[PBEsol] LaTi2Ir2 (space group I4/mmm), neutral iridium-on-titanium antisite defect, simulation box of 25 atoms: density of states within about 0.4 eV of the Fermi level = 0.825 states/eV per atom
[PBEsol] TaNbSi3C5 (space group P3m1), neutral interstitial lithium, simulation box of 40 atoms: density of states within about 0.4 eV of the Fermi level = 0.324 states/eV per atom
[PBEsol] Sc4TiAs5 (space group I4/m), neutral vacancy on the arsenic sublattice (next to 4 Sc and 2 Ti), simulation box of 40 atoms: density of states within about 0.4 eV of the Fermi level = 0.381 states/eV per atom
[r2SCAN-L] TaRuB (space group Pmma): density of states within about 0.4 eV of the Fermi level = 0.514 states/eV per atom
[rev-vdW-DF2] Ca4SnP (space group P4/mmm), neutral vacancy on the tin sublattice, simulation box of 24 atoms: density of states within about 0.4 eV of the Fermi level = 0.536 states/eV per atom
[optPBE-vdW] Hf2TaTiO8 (space group C222): density of states within about 0.4 eV of the Fermi level = 0.306 states/eV per atom, spin polarisation near the Fermi level = 68.89 %, largest spin moment on one atom = 0.768 μB
[r2SCAN] Rh2Al5 (space group P63/mmc), Ti substituting for Rh (12-fold site), 1 in 8: density of states within about 0.4 eV of the Fermi level = 0.310 states/eV per atom
[BEEF-vdW] La2PdAu3Ge4 (space group P4mm), In substituting for Au (5-fold site), 1 in 12: density of states within about 0.4 eV of the Fermi level = 0.399 states/eV per atom
[PBEsol] Co5Ni3Si4 (space group Pm), substitutional antimony impurity at the silicon site (site 4 of 4), 1 of 8 replaced: density of states within about 0.4 eV of the Fermi level = 0.826 states/eV per atom
[LDA] CrAl3 (space group I4/mmm), substitutional manganese impurity at the chromium site, 1 of 8 replaced: density of states within about 0.4 eV of the Fermi level = 0.435 states/eV per atom, spin polarisation near the Fermi level = -9.19 %, net spin moment of the cell = 0.187 μB, largest spin moment on one atom = 2.013 μB
[HSE12s] YScB4 (space group P6/mmm), neutral interstitial carbon, simulation box of 24 atoms: density of states within about 0.4 eV of the Fermi level = 0.229 states/eV per atom
[r2SCAN] SrPdIn (space group P31m): density of states within about 0.4 eV of the Fermi level = 0.528 states/eV per atom
[AM05] B2 rhodium aluminide (space group Pm-3m): density of states within about 0.4 eV of the Fermi level = 0.334 states/eV per atom
[AM05] Co3Ag2Al3 (space group C2): density of states within about 0.4 eV of the Fermi level = 0.946 states/eV per atom, spin polarisation near the Fermi level = -55.26 %, largest spin moment on one atom = 1.300 μB
[PBEsol] Ir2Cu3Al3 (space group P3m1), neutral vacancy on the copper sublattice (next to 4 Al, 3 Cu and 4 Ir), simulation box of 32 atoms: density of states within about 0.4 eV of the Fermi level = 0.385 states/eV per atom
[revTPSS] A15 Ti3Ir (space group Pm-3n), Mg substituting for Ir, 25% Mg: density of states within about 0.4 eV of the Fermi level = 1.395 states/eV per atom